When substitutional Cr on the Ga site at the As core of the Lomer edge dislocation in GaAs (gallium(III) arsenide) in F-43m, cubic (Burgers vector 1/2⟨110⟩, line along ⟨110⟩, glide plane (001), core structure: 5/7 ring, one defect per 16.0 Å of line) is calculated with r2SCAN (remark: this method missed its lab check in Si; may be much too strong, as the cell's other dislocations add to the shear; the clean dislocation would itself be charged; includes the potential of a charged line, which depends on the cell; the crystal between the cell's cores is strongly sheared), the binding energy to the dislocation (positive if they attract, charge -1) is 1.18 eV.

When S_C at the C core of the 90° Shockley partial dislocation in SiC (silicon carbide) in F-43m, cubic (Burgers vector 1/6⟨112⟩, line along ⟨110⟩, glide plane (111), core structure: glide set, with the double-period reconstruction, one defect per 12.3 Å of line) is calculated with r2SCAN (remark: this method missed its lab check in Si), the binding energy to the dislocation (positive if they attract, charge +2) is 0.90 eV.

We ran HSE06 on r2SCAN geometries on substitutional Be on the Si site at the 30° Shockley partial dislocation in Si (silicon) in Fd-3m, cubic (Burgers vector 1/6⟨112⟩, line along ⟨110⟩, glide plane (111), core structure: glide set, with its core atoms paired along the line, one defect per 15.4 Å of line) (remark: the same calculation in r2SCAN missed its lab check) and found that its binding energy to the dislocation (positive if they attract, Fermi level 0.16 eV above the valence band) is 0.87 eV and its binding energy to the dislocation (positive if they attract, Fermi level 1.11 eV above the valence band) is 0.21 eV.

We ran r2SCAN on C interstitial at a threading edge dislocation in AlN (aluminum nitride) in P63mc, hexagonal (Burgers vector 1/3⟨11-20⟩, line along [0001], glide plane (1-100), core structure: 4 ring, one defect per 10.0 Å of line) (remark: this method missed its lab check in Si; the clean core has a lower form, which was corrected for; the core shifts or is rebuilt, so it depends on the defects' spacing) and found that its binding energy to the dislocation (positive if they attract, charge 0) is 4.96 eV, its binding energy to the dislocation (positive if they attract, charge +2) is 5.25 eV, its binding energy to the dislocation (positive if they attract, charge +1) is 4.83 eV, its binding energy to the dislocation (positive if they attract, charge -1) is 5.78 eV and its binding energy to the dislocation (positive if they attract, charge -2) is 6.42 eV.

We ran dielectric-dependent r2SCAN hybrid on r2SCAN geometries on Ge-site Cu at a perfect (undissociated) screw dislocation in Ge (germanium) in Fd-3m, cubic (Burgers vector 1/2⟨110⟩, line along ⟨110⟩, core structure: glide set, reconstructed with a double period, one defect per 16.1 Å of line) (remark: the same calculation in r2SCAN missed its lab check in Si; an electronic state is unsure) and found that its binding energy to the dislocation (positive if they attract, Fermi level 48% of the way up the gap, charge -1 at the core and -2 in the bulk) is 1.12 eV.